DFT results

compound & space group & case & theory & density of states within about 0.4 eV of the Fermi energy [states/eV per atom] \\
\hline
La$_{2}$CuIn$_{7}$ & P4mm & neutral In-site vacancy (V$_\text{In}$) (site 3 of 5), periodic cell with 30 atoms & r2SCAN & 0.368 \\